Calculated properties

non-crystalline InGaZnO₄ formed by cooling at 270 kelvin per picosecond, O atom (bonded to 1 In, 2 Ga and 1 Zn; 3.58 Å from the defect) at an O vacancy (charge 0; the missing O was bonded to 1 In, 2 Ga and 1 Zn; nearest metals Ga at 1.5 Å, Zn at 1.7 Å, Ga at 2.4 Å, In at 2.5 Å and In at 3.5 Å)
functional: LAK on r2SCAN geometries
remark: such values missed their lab check; a learned potential made the glass
C_Q(¹⁷O): -2.12 MHz